Computed values

Q: What does HSE06 (partly with r²SCAN force constants) + T-matrix and Boltzmann transport give for the iron interstitial (Fe_i) in 4H-SiC (space group P63mc) (4H host, orientation-averaged, defect in the +2 charge state, scattering by free electrons and holes omitted) (remark: the same calculation in r2SCAN missed its lab check on dopants that give free carriers; the defect's scattering is probably a little low)?
A: The concentration of defects at which the phonon thermal conductivity at 300 K falls by 10% is 6.8e+18 cm^-3 and the concentration of defects at which the phonon thermal conductivity at 300 K falls by 50% is 9.7e+19 cm^-3.

Q: What does HSE06 (relaxed in HSE06) give for Cl_O in amorphous In-Ga-Zn-O (In:Ga:Zn = 4:1:1) (replacing O that was bonded to In at 2.12, 2.15, 2.17 and 2.20 Å, Fermi energy at the conduction band edge, with respect to ½Cl2 and ½O2) (remark: a learned potential made the glass; not checked against measurements; one site in one model)?
A: The formation energy of the defect in the +1 charge state is 2.05 eV.